When V_{N} in Sr5Bi3N (strontium bismuth nitride) in No. 140 is calculated with the study of a defect in DD-RSH-CAM (in r2SCAN+rVV10's lattice), the distance of the deepest V_N defect level from a band edge, calculated with DD-RSH-CAM is 0.41 eV and the DD-RSH-CAM donor ionization energy is 0.23 eV.